Crystal & System & Method & Ge-Ge bond distance (bond to the leaving group) [Å] \\
\hline
intermediate in the aqueous oxidation of the Ge-Ge bond of Ge(GeH3)2(OH)-GeH3 (a cluster model of germanium) by H2O2 with HF & 3 further explicit waters, etchant at 1 mol/L, its parts already together, multistep oxidation; at this point: adduct & B3LYP-D4/C-PCM & 2.443 \\